## ZnCdHg10Te12 (P1)
rev-vdW-DF2 results
E_form: -0.21 eV atom⁻¹

## Ga2Al4As3Sb3 (Pm)
PET-OMat-S (machine-learned potential) results
E_form: -0.25 eV atom⁻¹

## HfSi2C3 (Cmc21)
r²SCAN results
remark: doubtful
E_form: -0.34 eV atom⁻¹

## TiMoRe2 (Fm-3m)
r2SCAN+SOC results
remark: doubtful: it includes the strain energy of another functional's geometry
E_form: -0.32 eV atom⁻¹

## Cd6SeS5 (P31m)
DFT-LDA results
remark: doubtful: it includes the strain energy of another functional's geometry
E_form: -0.65 eV atom⁻¹

## Ta2Nb2C3N (P3m1)
TPSS results
remark: doubtful: it includes the strain energy of another functional's geometry
E_form: -0.75 eV atom⁻¹

## HfSnTe3S (Pm)
PBE+D3(BJ) results
E_form: -0.61 eV atom⁻¹

## AlGaN2 (P-4m2)
PBE+D3(BJ) results
remark: doubtful: it includes the strain energy of another functional's geometry
E_form: -1.05 eV atom⁻¹

## hexagonal molybdenum monophosphide
vdW-DF-C09 results
remark: doubtful: it includes the strain energy of another functional's geometry
E_form: -0.70 eV atom⁻¹

## YSc3Al2N6 (P3m1)
GGA-PBEsol results
remark: doubtful: it includes the strain energy of another functional's geometry
E_form: -1.72 eV atom⁻¹

## MgCd3O4 (Pm-3m)
GGA-PBE results
E_form: -1.45 eV atom⁻¹

## MnZn (Pm-3m)
GGA-PBE results
remark: doubtful: it includes the strain energy of another functional's geometry
E_form: 0.05 eV atom⁻¹

## vacancy-ordered double perovskite rubidium hexachlorotitanate(IV)
PET-OMat-S (machine-learned potential) results
E_form: -2.00 eV atom⁻¹
expt.: formation enthalpy -1767 kJ/mol

## TaB (Cmcm)
WC results
remark: doubtful: it includes the strain energy of another functional's geometry
E_form: -0.85 eV atom⁻¹

## Mg3Cd3Zn6Se11S (P31m)
GGA-PBEsol results
E_form: -0.76 eV atom⁻¹

## InAlPAs (R3m)
RPBE+D3 results
remark: doubtful: it includes the strain energy of another functional's geometry
E_form: -0.35 eV atom⁻¹

## Ta2Ga3 (P4/m)
GGA-PBE results
E_form: -0.13 eV atom⁻¹

## Mg2Cd6Se4TeS3 (Cm)
GGA-PBEsol results
E_form: -0.73 eV atom⁻¹

## chalcopyrite lithium indium ditelluride
DFT-LDA results
remark: doubtful: it includes the strain energy of another functional's geometry
E_form: -0.58 eV atom⁻¹

## NbW2Si6 (Fmmm)
PET-OMAD-S (machine-learned potential) results
E_form: -0.49 eV atom⁻¹

## CsKAs2F12 (P-1)
SevenNet-l3i5 (machine-learned potential) results
E_form: -2.48 eV atom⁻¹

## Sb4Te5Se (Cm)
SevenNet-0 (machine-learned potential) results
E_form: -0.17 eV atom⁻¹

## WMoS4 (Pm), sheet, 1 layer thick
PET-OMat-S (machine-learned potential) results
remark: doubtful: it includes the strain energy of another functional's geometry
E_form: -0.86 eV atom⁻¹

## LaScBi2Al4O12 (P-42m)
SevenNet-0+D3(BJ) (machine-learned potential) results
E_form: -2.76 eV atom⁻¹

## ZrSn3Se8 (P-3m1)
PET-OMat-S+D3(BJ) (machine-learned potential) results
E_form: -0.58 eV atom⁻¹

## Ba2Mg3HfZrCo2 (Pm)
PET-OMat-S (machine-learned potential) results
E_form: 0.12 eV atom⁻¹

## Li2RhPtGa4 (R-3m)
AM05 results
remark: doubtful: it includes the strain energy of another functional's geometry
E_form: -0.58 eV atom⁻¹

## titania(B)
vdW-DF-cx results
E_form: -3.29 eV atom⁻¹
expt.: TiO2 (phase not stated): formation enthalpy -3.264 eV/atom (298 K)

## Ga3Te2S, sheet
PET-MAD-S 1.6 (machine-learned potential) results
E_form: -0.52 eV atom⁻¹

## Ba2CaPbO (P4/mmm)
MACE-MPA-0 (machine-learned potential) results
E_form: -1.42 eV atom⁻¹

## ReSTe (R3m), sheet, 1 layer thick
PBE+D3(BJ) results
E_form: 0.03 eV atom⁻¹

## HfTi2N3 (P-3m1)
GGA-PBE results
E_form: -1.72 eV atom⁻¹